DFT results

gaseous CuCl(OH)⁺, triplet, cation of: chloro(hydroxo)copper
functional: ωB97M-V//ωB97X-D3(BJ)
remark: the singlet is spin-contaminated, so the true gap is probably about twice this; a ground state's spin is unsure
electronic energy difference (singlet minus triplet): 0.08 eV

gaseous PtF2, name: platinum difluoride
functional: B2GP-PLYP-D3(BJ)//ωB97X-D3(BJ)
remark: the singlet is spin-contaminated, so the true gap is probably about twice this
electronic energy difference (singlet minus triplet): 0.40 eV

gaseous VOF, name: fluorooxovanadium
functional: B2GP-PLYP-D3(BJ)//ωB97X-D3(BJ)
remark: the singlet is spin-contaminated, so the true gap is probably about twice this
electronic energy difference (singlet minus triplet): 0.33 eV

gaseous RhO(OH)2⁺, triplet, cation of: dihydroxooxorhodium
functional: ωB97M-V//ωB97X-D3(BJ)
remark: the singlet is spin-contaminated, so the true gap is probably about twice this; a ground state's spin is unsure
electronic energy difference (singlet minus triplet): 0.04 eV

gaseous CoCp(CO)(NH3), name: ammine(carbonyl)(cyclopentadienyl)cobalt
functional: r²SCAN-D4//ωB97X-D3(BJ)
remark: a ground state's spin is unsure
electronic energy difference (singlet minus triplet): -0.19 eV

gaseous TiBr⁺, triplet, cation of: titanium monobromide
functional: B2GP-PLYP-D3(BJ)//ωB97X-D3(BJ)
remark: the singlet is spin-contaminated, so the true gap is probably about twice this
electronic energy difference (singlet minus triplet): 0.42 eV

gaseous Ir(OMe), name: methoxoiridium
functional: ωB97M-V//ωB97X-D3(BJ)
remark: the singlet is spin-contaminated, so the true gap is probably about twice this
electronic energy difference (singlet minus triplet): 0.29 eV

gaseous Zr(NMe2)⁻, triplet, anion of: (dimethylamido)zirconium
functional: B2GP-PLYP-D3(BJ)//ωB97X-D3(BJ)
remark: the singlet is spin-contaminated, so the true gap is probably about twice this; spin-contaminated
electronic energy difference (singlet minus triplet): 0.25 eV

gaseous Ni(O)H⁻, triplet, anion of: hydridooxonickel
functional: PBE0-D3(BJ)//ωB97X-D3(BJ)
remark: the singlet is spin-contaminated, so the true gap is probably about twice this
electronic energy difference (singlet minus triplet): 0.48 eV

gaseous ZrI2, name: zirconium diiodide
functional: r²SCAN-D4//ωB97X-D3(BJ)
remark: the singlet is spin-contaminated, so the true gap is probably about twice this
electronic energy difference (singlet minus triplet): 0.19 eV

gaseous RuI2(CO), name: carbonyldiiodoruthenium
functional: r²SCAN-D4//ωB97X-D3(BJ)
remark: the singlet is spin-contaminated, so the true gap may differ much
electronic energy difference (singlet minus triplet): 0.14 eV

gaseous Ta(NEtMe)2⁺, triplet, rearranged, cation of: bis(ethylmethylamido)tantalum
functional: PBE0-D3(BJ)//ωB97X-D3(BJ)
remark: the singlet is spin-contaminated, so the true gap may differ much; a ground state's spin is unsure
electronic energy difference (singlet minus triplet): 0.10 eV

gaseous MoBr(CO)2⁻, triplet, anion of: bromodicarbonylmolybdenum
functional: PBE0-D3(BJ)//ωB97X-D3(BJ)
remark: the singlet is spin-contaminated, so the true gap may differ much
electronic energy difference (singlet minus triplet): 0.19 eV

gaseous SiF⁻, triplet, anion of: fluorosilylidyne radical
functional: r²SCAN-D4//ωB97X-D3(BJ)
remark: the singlet is spin-contaminated, so the true gap is probably about twice this
electronic energy difference (singlet minus triplet): 0.18 eV

gaseous SCl⁺, triplet, cation of: sulfur monochloride
functional: r²SCAN-D4//ωB97X-D3(BJ)
remark: the singlet is spin-contaminated, so the true gap is probably about twice this
electronic energy difference (singlet minus triplet): 0.32 eV

gaseous TiCl2(NMe2)⁻, triplet, anion of: dichloro(dimethylamido)titanium
functional: B2GP-PLYP-D3(BJ)//ωB97X-D3(BJ)
remark: the singlet is spin-contaminated, so the true gap may differ much
electronic energy difference (singlet minus triplet): 0.25 eV

gaseous Bi(SiH3), name: (silyl)bismuth
functional: PBE0-D3(BJ)//ωB97X-D3(BJ)
remark: the singlet is spin-contaminated, so the true gap is probably about twice this
electronic energy difference (singlet minus triplet): 0.30 eV

gaseous PtO3, name: platinum trioxide
functional: PBE0-D3(BJ)//ωB97X-D3(BJ)
remark: the singlet is spin-contaminated, so the true gap is probably about twice this
electronic energy difference (singlet minus triplet): 0.38 eV

gaseous Mo(O)Me⁻, triplet, anion of: methyloxomolybdenum
functional: PBE0-D3(BJ)//ωB97X-D3(BJ)
remark: the singlet is spin-contaminated, so the true gap is probably about twice this; a ground state's spin is unsure
electronic energy difference (singlet minus triplet): 0.25 eV

gaseous WCl(OH), name: chloro(hydroxo)tungsten
functional: B2GP-PLYP-D3(BJ)//ωB97X-D3(BJ)
remark: the singlet is spin-contaminated, so the true gap is probably about twice this; a ground state's spin is unsure
electronic energy difference (singlet minus triplet): 0.28 eV

gaseous MoCl3(PMe3)2⁺, triplet, cation of: trichlorobis(trimethylphosphine)molybdenum
functional: r²SCAN-D4//ωB97X-D3(BJ)
remark: the singlet is spin-contaminated, so the true gap is probably about twice this
electronic energy difference (singlet minus triplet): 0.36 eV

gaseous Re(OH)3, name: trihydroxorhenium
functional: r²SCAN-D4//ωB97X-D3(BJ)
remark: the singlet is spin-contaminated, so the true gap is probably about twice this
electronic energy difference (singlet minus triplet): 0.35 eV

gaseous MoBr2(CO)4, name: dibromotetracarbonylmolybdenum
functional: r²SCAN-D4//ωB97X-D3(BJ)
remark: the singlet is spin-contaminated, so the true gap is probably about twice this
electronic energy difference (singlet minus triplet): 0.21 eV

gaseous Ru(NMe2)2, name: bis(dimethylamido)ruthenium
functional: ωB97M-V//ωB97X-D3(BJ)
remark: the singlet is spin-contaminated, so the true gap is probably about twice this
electronic energy difference (singlet minus triplet): 0.19 eV